Computed values

According to hybrid DFT (HSE06), Ti₄CN₂ (No. 139) (lattice parameters set to Hf₄CN₂ values) has an average DOS within approximately ±0.2 eV of the Fermi level of 0.537 states/eV per atom.
At the PBEsol+SOC level, IrLuSi₃ (No. 107) shows an average DOS within approximately ±0.2 eV of the Fermi level of 0.260 states/eV per atom.
According to hybrid DFT (HSE06), MnTa₃ (No. 123) has an average DOS within approximately ±0.2 eV of the Fermi level of 0.770 states/eV per atom and a mean magnitude of the group velocity on the Fermi surface of 5.719 10⁵ m/s.
At the DFT (r2SCAN) level, HfSe (P-6m2) shows an average DOS within approximately ±0.2 eV of the Fermi level of 0.069 states/eV per atom.
At the SCAN+rVV10 level, TaTiN (No. 123) shows an average DOS within approximately ±0.2 eV of the Fermi level of 0.328 states/eV per atom and a mean magnitude of the group velocity on the Fermi surface of 3.904 10⁵ m/s.
According to r²SCAN+rVV10, AgNi₂Co (No. 166) has an average DOS within approximately ±0.2 eV of the Fermi level of 0.979 states/eV per atom, a mean magnitude of the group velocity on the Fermi surface of 3.689 10⁵ m/s, a spin polarization near the Fermi level of -71.02 % and a maximum site-projected spin moment of 2.045 μB.
At the hybrid DFT (HSE06) level, NbHf₂C₃ (No. 164) (uniaxial [0001] strain of +0.8%) shows an average DOS within approximately ±0.2 eV of the Fermi level of 0.202 states/eV per atom, a strain-induced change in total energy of 1.171 meV per atom and a longitudinal stress in uniaxial tension (+) or compression (−) of 3.925 GPa.
According to MS-PBEl, SnCuAsTe (No. 160) has an average DOS within approximately ±0.2 eV of the Fermi level of 0.198 states/eV per atom and a mean magnitude of the group velocity on the Fermi surface of 4.738 10⁵ m/s.
At the DFT (LDA) level, Rh₆TaV (No. 123) shows an average DOS within approximately ±0.2 eV of the Fermi level of 0.515 states/eV per atom.
According to revTPSS, InAl3N2As2 (P3m1) (+2.4% shear strain between [1-100] and [11-20]) has an average DOS within approximately ±0.2 eV of the Fermi level of 0.069 states/eV per atom.
At the hybrid DFT (HSE06) level, ZrCuIn (P63/mmc) shows an average DOS within approximately ±0.2 eV of the Fermi level of 0.238 states/eV per atom.
According to DFT (r2SCAN), ZnTa (No. 123) has an average DOS within approximately ±0.2 eV of the Fermi level of 0.376 states/eV per atom, a mean magnitude of the group velocity on the Fermi surface of 7.091 10⁵ m/s, an intraband plasma frequency ωp (isotropic average) of 5.938 eV, an unscreened plasma energy in the basal plane of 6.770 eV, an orientationally averaged ρλ figure of merit of 10.71 10⁻¹⁶ Ω m² and a resistivity–mean free path product in the basal plane of 8.419 10⁻¹⁶ Ω m².
According to WC, Pd₂Nb₅Hf (No. 71) has an average DOS within approximately ±0.2 eV of the Fermi level of 1.053 states/eV per atom.
According to r²SCAN-L, Ru₂YP₂ (No. 139) (under +2.25% shear between [100] and [001]) has an average DOS within approximately ±0.2 eV of the Fermi level of 0.381 states/eV per atom.
According to r²SCAN+rVV10, NiPdGe (No. 129) ((110) biaxial strain, ε = +0.75%) has an average DOS within approximately ±0.2 eV of the Fermi level of 0.165 states/eV per atom.
According to hybrid DFT (HSE06), AlTi₂Mo (No. 225) has an average DOS within approximately ±0.2 eV of the Fermi level of 0.520 states/eV per atom and a mean magnitude of the group velocity on the Fermi surface of 3.961 10⁵ m/s.
According to hybrid DFT (HSE06), LaPdP (I41md) has an average DOS within approximately ±0.2 eV of the Fermi level of 0.228 states/eV per atom, a polycrystalline shear modulus in the Voigt-Reuss-Hill approximation of 44.79 GPa, a modulus of elasticity (Hill average) of 118.4 GPa, a C11 of 184.2 GPa, a C12 of 66.64 GPa and a C13 of 73.21 GPa.
According to WC, In₃SbS₂ (No. 71) (at p = 0.5 GPa) has an average DOS within approximately ±0.2 eV of the Fermi level of 0.294 states/eV per atom.
At the hybrid DFT (HSE06) level, SnZrNbSe₆ (No. 146) shows an average DOS within approximately ±0.2 eV of the Fermi level of 0.214 states/eV per atom.
At the DFT (r2SCAN) level, CaAg5 (P6/mmm) shows an average DOS within approximately ±0.2 eV of the Fermi level of 0.373 states/eV per atom, an intraband plasma frequency ωp (isotropic average) of 6.932 eV, an unscreened plasma energy in the basal plane of 5.932 eV, a bare c-axis plasma frequency ωp,c of 8.589 eV, an orientationally averaged ρλ figure of merit of 11.13 10⁻¹⁶ Ω m² and a resistivity–mean free path product in the basal plane of 14.09 10⁻¹⁶ Ω m².
At the SCAN level, La₂AsTe (No. 123) shows an average DOS within approximately ±0.2 eV of the Fermi level of 0.386 states/eV per atom and a mean magnitude of the group velocity on the Fermi surface of 6.850 10⁵ m/s.
At the LDA (VWN) level, Sn₂TiZr₅ (No. 139) (under +3% shear between [001] and [110]) shows an average DOS within approximately ±0.2 eV of the Fermi level of 1.348 states/eV per atom.
At the r²SCAN+SOC level, GaY₄PS₂ (No. 10) shows an average DOS within approximately ±0.2 eV of the Fermi level of 0.225 states/eV per atom.
At the rSCAN level, PtAuAgZn (P4mm) shows an average DOS within approximately ±0.2 eV of the Fermi level of 0.254 states/eV per atom and a mean magnitude of the group velocity on the Fermi surface of 10.59 10⁵ m/s.